Calculated properties

At the r²SCAN level, Y₃InN₄ in Pm3̄m, no. 221 shows a net spin moment of 0.00 Bohr magnetons per atom.